formula & space group & functional & remark & result \\
\hline
CdSrK$_{2}$Sb$_{2}$ & Pmc2$_{1}$, No. 26 & r²SCAN+rVV10 & - & hole effective mass along the c axis 0.40 m_0; hole eff. mass (a direction) 0.50 m_0; b-axis hole mass m$_{h}$,b 3.3 m_0 \\
Gd$_2$ThMg & P4/mmm, tetragonal & r2SCAN & - & Gd 5d partial density of states at the Fermi level per eV per Gd atom 0.63; Gd 4f partial density of states at the Fermi level per eV per Gd atom 0.029; Th 6d partial density of states at the Fermi level per eV per Th atom 0.62; Th 5f partial density of states at the Fermi level per eV per Th atom 0.24 \\
GaTl$_{2}$F$_{5}$ & Cmcm, No. 63 & r2SCAN & - & formation energy per atom -2.46 eV per atom \\
Cu2MgMnS4 & I-42m & r2SCAN & - & single-crystal elastic constant C11 83.1 GPa; single-crystal elastic constant C12 66.9 GPa; single-crystal elastic constant C13 62.6 GPa; single-crystal elastic constant C33 85.8 GPa; single-crystal elastic constant C44 25.9 GPa; single-crystal elastic constant C66 29.3 GPa \\
C$_{15}$H$_{10}$CsNO$_{4}$ & P2$_{1}$, No. 4 & r²SCAN+rVV10 & - & first-neighbor distance r(C–H) 1.08 angstrom; first-neighbor distance r(C–O) 1.23 angstrom; shortest C–C bond length 1.38 angstrom; first-neighbor distance r(C–N) 1.39 angstrom; first-neighbor distance r(Cs–O) 2.98 angstrom \\
NaYbCO$_{3}$F$_{2}$ & Pnma, No. 62 & r²SCAN shifted to the HSE06 gap & - & refractive index for 589 nm light polarised parallel to the a-axis 1.69; refractive index along the b axis at 589 nm 1.47; index of refraction for c-polarized light (589 nm) 1.56 \\
NpSrLi$_{2}$Se$_{4}$ & P2/m, No. 10 & r2SCAN & - & splitting between the top valence band and the next same-spin band 0.03 eV \\
BaGa(BO3)F2 & P63/m & r2SCAN & - & shear modulus μ 43.0 GPa; E-modulus 109 GPa; negative ratio of transverse to axial strain 0.27; volumetric mass density 5.08 g/cm³; inverse volume compressibility 72.3 GPa; A$_{U}$ 0.31 \\
MnFr$_{2}$Cl$_{6}$ & Fm$\bar{3}$m, No. 225 & HSE06 & - & theoretical band gap E$_{g}$ 2.25 eV \\
Ce2SeCl2 & R-3m & r²SCAN+rVV10 & - & Ce 5d partial density of states at the Fermi level per eV per Ce atom 0.64; Ce 4f partial density of states at the Fermi level per eV per Ce atom 0.93; Se 4p partial density of states at the Fermi level per eV per Se atom 0.026; Cl 3p partial density of states at the Fermi level per eV per Cl atom 0.021 \\
ZrPd3Ge2 & Pmc21 & r2SCAN & - & absorption cross section per unit volume of a small sphere in water from 400 to 700 nm 14 μm²/μm³; absorption cross section per unit volume of a small sphere in water from 700 to 1350 nm 5.7 μm²/μm³ \\
Au$_{2}$ThSi$_{2}$ & I4/mmm, No. 139 & r2SCAN & - & electron occupation of the 6d subshell per thorium atom 2.8; normalized first moment of the occupied Th 6d projected density of states about E$_{F}$ -3.54 eV; electron occupation of the 5f subshell per thorium atom 0.6; normalized first moment of the occupied Th 5f projected density of states about E$_{F}$ -2.03 eV; electron occupation of the 5d subshell per gold atom 9.5; normalized first moment of the occupied Au 5d projected density of states about E$_{F}$ -6.03 eV \\
InIr$_{2}$Y$_{2}$ & Immm, No. 71 & r2SCAN & - & mean imaginary dielectric constant ε₂ due to interband transitions at wavelengths of 800 to 2500 nm 27 \\
Ga$_{8}$Ir$_{3}$Er$_{3}$ & Immm, No. 71 & r2SCAN & 4f levels left out & theoretical band gap E$_{g}$ 0.00 eV \\
In$_{8}$Pd$_{4}$Sr & I4/mmm, No. 139 & r2SCAN & - & ε′(633 nm) -10; imaginary part of the dielectric function at 633 nm 22 \\
SrSbS$_{2}$F & P$\bar{1}$, No. 2 & r²SCAN+rVV10 & - & bulk elastic modulus 32 GPa \\